Calculated properties

Ni4Zn(110) (I4/m, no. 87), 11.8 Å film by PBEsol+DMFT => largest lasting moment of a d shell in the paramagnet 0.555 μB, largest instantaneous moment of a d shell 1.005 μB, mass enhancement of the quasiparticles 2.344
Tl5BiTe4 (C2/m, no. 12) by DFT-LDA (remark: doubtful: the gap is so narrow that the bands may be inverted) => hole mass (harmonic mean over directions) 0.266 m_e
Ta9Pd25Si2 (C2), far pair by HSE (remark: doubtful: it includes the strain energy of another functional's geometry) => interaction energy of the pair (negative for attraction) 1.085 eV
La2FePdO6 (R-3, no. 148) by PET-OMat-S (machine-learned potential) (remark: not the ground state; without LO-TO splitting) => highest zone-center phonon frequency 527 cm-1